Simulation summary

Task: estimate the r2SCAN result for tetragonal RhPdPt2 in P4/mmm, No. 123.
Answer: average rhodium spin moment with its induced spin polarisation included 1.1 Bohr magnetons, average palladium spin moment with its induced spin polarisation included 0.31 Bohr magnetons and average platinum spin moment with its induced spin polarisation included 0.38 Bohr magnetons

Task: estimate the r2SCAN+rVV10 result for monoclinic K2ReBr2Cl4 in C2/m, No. 12.
Answer: average rhenium spin moment with its induced spin polarisation included 3 Bohr magnetons

Task: estimate the r2SCAN+U result for monoclinic KCu2H3P2O8F2 in C2/m, No. 12.
Answer: average copper spin moment with its induced spin polarisation included 1 Bohr magnetons

Q: What does r2SCAN+U give for CrTaMoO6 in C2/c?
A: The average chromium spin moment with its induced spin polarisation included is 3 Bohr magnetons and the average molybdenum spin moment with its induced spin polarisation included is 2 Bohr magnetons.

Task: estimate the r2SCAN+U+rVV10 result for rhombohedral Mg3MnCl8 in R-3m, No. 166.
Answer: average manganese spin moment with its induced spin polarisation included 5 Bohr magnetons

Q: What does r2SCAN give for rhombohedral Ba6Gd2W3O18 in R-3m, No. 166?
A: The average gadolinium spin moment with its induced spin polarisation included is 7 Bohr magnetons.

Q: What does r2SCAN give for monoclinic CrPaO5 in C2, No. 5?
A: The average chromium spin moment with its induced spin polarisation included is 1 Bohr magnetons.

Q: What does r2SCAN+rVV10 give for triclinic Ag2RuCl6 in P-1, No. 2?
A: The average ruthenium spin moment with its induced spin polarisation included is 2 Bohr magnetons.

Q: What does r2SCAN give for orthorhombic VNiRhIr in Pmmm, No. 47?
A: The average vanadium spin moment with its induced spin polarisation included is 0.62 Bohr magnetons.

Q: What does r2SCAN+U give for tetragonal Rb2CeCoO4 in I-4, No. 82?
A: The average cobalt spin moment with its induced spin polarisation included is 3 Bohr magnetons.

Q: What does r2SCAN give for cubic MnRh5Se8 in F-43m, No. 216?
A: The average manganese spin moment with its induced spin polarisation included is 4.14 Bohr magnetons.

Q: What does r2SCAN give for InAlIrO6 in P-31c?
A: The average iridium spin moment with its induced spin polarisation included is 2.65 Bohr magnetons.

Q: What does r2SCAN+U give for cubic Cs2LiMoF6 in Fm-3m, No. 225?
A: The average molybdenum spin moment with its induced spin polarisation included is 3 Bohr magnetons.

Task: estimate the r2SCAN+U+rVV10 result for Cs2CrI2Cl2 in Cmce.
Answer: average chromium spin moment with its induced spin polarisation included 4 Bohr magnetons

Q: What does r2SCAN give for MgMnN2 in R-3m?
A: The average manganese spin moment with its induced spin polarisation included is 2.87 Bohr magnetons.

Q: What does r2SCAN give for tetragonal SmMn4Al8 in I4/mmm, No. 139 (remark: With all its spins parallel, the crystal lies 14 meV per spin above this order in r2SCAN, which is far less than in the model. So its spins don't follow the model, and none of these values can be relied on)?
A: The average manganese spin moment with its induced spin polarisation included is 2.62 Bohr magnetons.

Q: What does r2SCAN+U give for triclinic Bi2MnCrO6 in P1, No. 1?
A: The average manganese spin moment with its induced spin polarisation included is 4 Bohr magnetons and the average chromium spin moment with its induced spin polarisation included is 3 Bohr magnetons.

Q: What does r2SCAN+U give for trigonal weberite Na2MnGaF7?
A: The average manganese spin moment with its induced spin polarisation included is 5 Bohr magnetons.

Q: What does r2SCAN+U give for EuGe2 in Cmmm?
A: The average europium spin moment with its induced spin polarisation included is 7.06 Bohr magnetons.

Q: What does r2SCAN+U give for inverse weberite MnVF5·2H2O?
A: The average manganese spin moment with its induced spin polarisation included is 5 Bohr magnetons and the average vanadium spin moment with its induced spin polarisation included is 2 Bohr magnetons.

Task: estimate the r2SCAN+U+rVV10 result for monoclinic Mn2PdO6 in C2/m, No. 12.
Answer: average manganese spin moment with its induced spin polarisation included 3 Bohr magnetons

Q: What does r2SCAN give for double perovskite LiPr2OsO6?
A: The average osmium spin moment with its induced spin polarisation included is 3 Bohr magnetons.

Q: What does r2SCAN+U+rVV10 give for trigonal K2LiCrCl6 in P-3m1, No. 164?
A: The average chromium spin moment with its induced spin polarisation included is 3 Bohr magnetons.

Task: estimate the r2SCAN+U result for rhombohedral BaMnF6 in R-3, No. 148.
Answer: average manganese spin moment with its induced spin polarisation included 3 Bohr magnetons